{"formula": "missing oxygen atom in the amorphous InGaZnO₄ network", "case": "168-atom supercell, sample 6", "xc": "HSE06 (relaxed in HSE06) + transition-state theory with r²SCAN prefactors", "remark": "a learned potential made the glass; not checked against measurements", "activation energy for defect diffusion (charge +2, 100–400 °C) [eV]": 1.34, "log10 of the Arrhenius prefactor of the diffusivity in cm²/s for charge +2 between 100 and 400 °C": -1.5}